Calculated properties

According to HSE06 hybrid DFT, tungsten substituting for aluminum (W_Al) in wurtzite AlN in P6₃mc (charge +2, spin 1/2, about Cs symmetry, nucleus: Al with 4 N at 1.86 to 1.95 Å, 3.21 Å from the atom with the most spin, mean of 2 alike) (remark: the isotropic part lacks core polarization) has a ²⁷Al principal hyperfine constant A_ii (smallest in magnitude) of 7.52 MHz, an intermediate-magnitude principal value of the ²⁷Al hyperfine tensor of 8.16 MHz and an aluminum-27 A-tensor principal value with the largest magnitude of 11.1 MHz.